Computed values

the aqueous cleavage of the Zr-N bond of Zr(OH)3-NHZr(OH)3 (a cluster model of the oxidised surface of a nitride of Zr) by H2O2 (keeping its O-O bond), 3 further explicit waters, etchant at 1 mol/L, a path on which the metal first binds the new group
functional: r2SCAN-D4/SMD//B3LYP-D4
remark: this method missed its lab check; the metal has fewer neighbors than in many solids, so may react far more easily than its film; the metal may hold too few waters; ωB97M-V's barriers on metals are below measured ones; forms with a further bridge, which can be much lower, were left out
Gibbs energy barrier at 25 °C (largest rise from the reactants or any minimum reached first): 47.4 kJ/mol
log10 of the Eyring rate per bond in s⁻¹ (25 °C, 1 mol/L of etchant): 4.5

aqueous [Sb(C6H4O2)(OH)2]⁻, seesaw, singlet, ligand bound by 2 phenolic O; ligand, in any protonation state: catecholate
functional: ωB97M-V/SMD//B3LYP-D4 with no outer waters
intrinsic atomic orbital charge on Sb: 1.55 e
intrinsic atomic orbital charge on the catecholate ligand: -1.34 e
mean intrinsic atomic orbital charge per hydroxide ligand: -0.60 e
intrinsic atomic orbital charge on the most positive H: 0.384 e

antipolar orthorhombic (Pbca) HfO2 with Al on 6.25% of the cation sites and compensating vacancies on 1.56% of the O sites, clamped to the polar phase's (001) plane at -1% biaxial strain, in its own lowest orientation, one quasi-random Hf30Al2O63 cell
functional: r2SCAN+rVV10
remark: not checked against measurements
theoretical band gap (counting any defect levels): 4.2 eV

hydroxylated α-cristobalite SiO2(101) (single silanols, 4.9 OH/nm²), Ir atom (in C8H12Ir; bonded to 4 C, and to 2 O of the surface) of the adsorbed product of the step O-H* + Ir(EtCp)(cod) → O-Ir(cod)* + EtCpH (cod = 1,5-cyclooctadiene), coverage 0.61 per nm²
functional: r2SCAN on r2SCAN+rVV10 geometries
remark: the product may have lower forms
Bader charge of Ir (ground state): 0.71 e
Bader charge of Ir (with the core hole, counting its charge): 0.71 e
adsorbate's gain of Bader electrons with the core hole (which overstates the charge transfer): 0.20

In-Ga-Zn oxide (amorphous, 1:1:2 metal atomic ratio), Ga atom (neighbours O at 1.84, 1.87 and 1.88 Å; H at 1.56 Å; nearest metal Zn at 2.94 Å; 1.56 Å from the defect) at interstitial H (charge -1; as H on metal; nearest metals Ga at 1.6 Å, Ga at 2.4 Å, In at 2.4 Å, Zn at 2.5 Å and Zn at 3.2 Å)
functional: r2SCAN ΔSCF
remark: not checked against measurements; a learned potential made the glass; usually not the lowest form at this charge; without the cell's charged background, about 0.2 eV higher per unit of positive charge
core-level Ga 2p binding-energy shift (relative to its element's mean in the defect-free film): -0.34 eV

InP (space group F-43m) doped with 6.1×10²⁰ cm⁻³ Si occupying 3.12% of the P sublattice, periodic array of neutral dopants, at the undoped r2SCAN+rVV10 lattice, no spin-orbit coupling
functional: HSE06 on r2SCAN geometries
remark: not checked against measurements
dopant scattering potential for holes (rms matrix element times cell volume, between states 0.53 Å⁻¹ apart and 0.23 eV from the band edge): 120 eV Å³

bare Ru(0001), surface Ru atom (bonded to 9 Ru, and to S of the adsorbate; 0.1 Å above the adsorbate-free surface's top heavy atom; one of 2 alike) beside intact adsorbed MeSH, coverage 0.99 per nm²
functional: r2SCAN on r2SCAN+rVV10 geometries
remark: at best metastable, as a reacted form is lower
Bader charge of Ru (ground state): 0.01 e
Bader charge of Ru (with the core hole, counting its charge): -0.27 e

isolated neutral Mo–Xe atom pair, lowest electronic state found, the interaction energy over the bare nuclei's repulsion
functional: scalar-relativistic r2SCAN
remark: not checked against measurements
screening function (1.4 Å apart): 0.00259
screening function (1.5 Å apart): 0.00189
screening function (1.6 Å apart): 0.00138
screening function (1.8 Å apart): 0.000742
screening function (2 Å apart): 0.000407
screening function (2.2 Å apart): 0.000234